Compound, Space group, Case, Theory, Remark, Result
C4F12O5Sb2, C2/c, -, r2SCAN+D3(BJ), -, lattice constant a 12.35 Å; lattice constant b 13.57 Å; lattice constant c 9.147 Å; density 3.104 g/cm³; mean distance to the nearest neighbour 1.520 Å; β of the conventional cell 123.2 °
molybdenum chromium boride MoCr3B4, Pm, -, PET-OMat-S (machine-learned potential), -, shear modulus (Hill average) 174.4 GPa; Young's modulus (Hill average) 432.6 GPa; Poisson's ratio (Hill average) 0.240; longitudinal speed of sound in a polycrystal 8.623 km/s; transverse speed of sound in a polycrystal 5.041 km/s; elastic Debye temperature 802.2 K
intermetallic CoPt2Pd5, I4/mmm, ↑↓↑↓ spin stacking of (110) planes, DFT-r2SCAN, "doubtful: the cells may be in different spin or electronic states, so their differences needn't come from the stated change", volume 15 Å³/atom
NbCoNO, P4/nmm, -, DFT-HSE06, -, lowest optical phonon at the zone centre (negative if imaginary) -311.8 cm⁻¹
Al2GaP2As, I4mm, -, PET-OMAD-S (machine-learned potential), -, formation energy -0.2 eV/atom
titanium platinum boride Ti3PtB4, Pmmm, -, SG4, -, volume 10 Å³/atom
BaMn2PSb, I4mm, spins alternating (001) planes, MVS, -, density of states within about 0.4 eV of the Fermi level 0.643 states/eV per atom; largest spin moment on one atom 3.319 μB
intermetallic V3Ni, Pm-3n, -1% uniaxial strain parallel to [111], DFT-r2SCAN, -, volume 12 Å³/atom